Simulation summary

Within r²SCAN, Ta2Nb5Rh (I4/mmm) is found to have a density of states within about 0.4 eV of the Fermi level of 0.797 states/eV per atom.